First-principles data

Rh thermal ALD process RhH(PF<sub>3</sub>)<sub>4</sub>/O<sub>2</sub>/NH<sub>3</sub> on Rh(111), doses: 10 Pa for 2 s then 100 Pa for 10 s then 100 Pa for 10 s, with 5 s purges by a mean-field microkinetic model on rev-vdW-DF2 (worse than guessing on published processes) (remark: this model missed its lab check; rests on which adsorbates are assumed to crowd each other; the film may be impure) -> lowest temperature of the ALD window (scanned from 50 to 400 °C) 50 °C, highest temperature of the ALD window (scanned from 50 to 400 °C) 50 °C
Ru-on-Ru(0001) thermal ALD (pulse sequence: Ru(acac)3, O<sub>2</sub>, NH<sub>3</sub>), doses: 10 Pa for 2 s then 100 Pa for 10 s then 100 Pa for 10 s, with 5 s purges, acac: acetylacetonate by a mean-field microkinetic model on r2SCAN+rVV10//rev-vdW-DF2 (worse than guessing on published processes) (remark: this model missed its lab check; the model has no sink for the precursor's carbon, so any that stays limits growth) -> lowest temperature of the ALD window (scanned from 50 to 400 °C) 200 °C
thermal ALD of Mo on Mo(110) from Mo(CH2CHCHCH2)3, then O2, then CH3OH, doses: 10 Pa for 2 s then 100 Pa for 10 s then 100 Pa for 10 s, with 5 s purges by a mean-field microkinetic model on rev-vdW-DF2 (worse than guessing on published processes) (remark: this model missed its lab check; the precursor already loosens a ligand as it lands; the model has no sink for the precursor's carbon, so any that stays limits growth; saturation is unsure, as dense layers rebuild the surface; rests on which adsorbates are assumed to crowd each other; the precursor may go on decomposing, so the real window may end far lower; the film may be impure) -> lowest temperature of the ALD window (scanned from 50 to 400 °C) 175 °C
iridium thermal ALD on the Ir(111) surface by alternating IrH(PF<sub>3</sub>)<sub>4</sub> and HCOOH pulses, doses: 10 Pa for 2 s then 100 Pa for 10 s, with 5 s purges by a mean-field microkinetic model on optB88-vdW//rev-vdW-DF2 (worse than guessing on published processes) (remark: this model missed its lab check; near this end, growth that counts as self-limited may still rise with the dose) -> lowest temperature of the ALD window (scanned from 50 to 400 °C) 225 °C, highest temperature of the ALD window (scanned from 50 to 400 °C) 275 °C